{"compound": "tetragonal Na2Li10Sn3Sb", "space_group": "P4/mmm, No. 123", "method": "r2SCAN meta-GGA", "bulk modulus [GPa]": 29}
{"compound": "CaIrSi", "space_group": "P4/nmm", "method": "r2SCAN meta-GGA", "magnetic moment [μB per atom]": 0.00}
{"compound": "zinc-blende BeSe", "space_group": "F-43m", "method": "G0W0@r2SCAN (with r2SCAN's spin-orbit coupling added)", "computed least direct gap by G0W0 with spin-orbit coupling [eV]": 5.99, "computed excess of the least direct gap over the band gap by G0W0 with spin-orbit coupling [eV]": 1.87}
{"compound": "hexagonal WO3", "space_group": "P63, No. 173", "system": "(10-10) slab", "method": "r2SCAN+U", "surface energy [J/m²]": 0.65}
{"compound": "rhombohedral SmCuO3", "space_group": "R-3c, No. 167", "method": "r2SCAN+U with independent particles and r2SCAN+U's gap, at long wavelengths", "long-wave birefringence by independent particles": 0.148, "long-wave refractive index by independent particles": 3.49}
{"compound": "defect chalcopyrite CoGa2S4", "system": "(101) slab", "method": "r2SCAN meta-GGA", "remark": "may be polar", "surface energy [J/m²]": 0.65}
{"compound": "cubic Cs4CdTe3", "space_group": "P213, No. 198", "method": "r2SCAN+rVV10", "density [g/cm³]": 4.41, "energy above competing phases [meV/atom]": 48, "cohesive energy [eV/atom]": 2.61}
{"compound": "cubic LiBeSb", "space_group": "F-43m, No. 216", "method": "r2SCAN+rVV10", "density [g/cm³]": 4.54, "energy above competing phases [meV/atom]": -13, "cohesive energy [eV/atom]": 3.11}
{"compound": "monoclinic CsYNi4Hf4Te10", "space_group": "Cm, No. 8", "system": "temperature: 300", "method": "HSE06 hybrid DFT", "lattice thermal conductivity along c at 300 K by the Boltzmann equation in HSE06 [W/(m K)]": 0.09}
{"compound": "RbBrCl2", "space_group": "P63/mmc", "method": "HSE06+D3", "magnetic moment [μB per atom]": 0.00}
{"compound": "tetragonal BaPd2O3", "space_group": "I41/amd, No. 141", "system": "(101) slab", "method": "r2SCAN meta-GGA", "remark": "may be polar", "surface energy [J/m²]": 1.23}
{"compound": "monoclinic Pd2P2O7", "space_group": "C2/c, No. 15", "system": "(20-1) slab", "method": "r2SCAN meta-GGA", "surface energy [J/m²]": 0.82}
{"compound": "K2CdPb", "space_group": "Cmcm", "method": "r2SCAN+rVV10", "formation energy [eV per atom]": -0.25}
{"compound": "hexagonal LiVS2", "space_group": "P63/mmc, No. 194", "method": "r2SCAN+rVV10", "density [g/cm³]": 3.45, "energy above competing phases [meV/atom]": 26, "cohesive energy [eV/atom]": 4.53}
{"compound": "AlSeBr", "space_group": "R3m", "method": "HSE06+D3", "formation energy [eV per atom]": -1.08}
{"compound": "monoclinic Cs6K4Pd3Pt2C10", "space_group": "Cm, No. 8", "system": "temperature: 300", "method": "HSE06 hybrid DFT", "lattice thermal conductivity along c at 300 K by the Boltzmann equation in HSE06 [W/(m K)]": 4.29}